First-principles data

formula & system & method & remark & log10 of the site-normalized backward rate constant in s⁻¹ at unit coverages, 300 °C \\
\hline
HF(ads) → F(ads) + H(ads) on Ir(111) with 13.6 F atoms per nm² preadsorbed & supercell area of 1.03 nm² & harmonic transition-state theory on r2SCAN+rVV10//rev-vdW-DF2 & the same calculation in rev-vdW-DF2 missed its lab check on clean surfaces' barriers; only an estimate, as no saddle converged; may be too fast, as any rise to the separated fragments isn't counted; a reactant or product has no intact minimum & 4.0 \\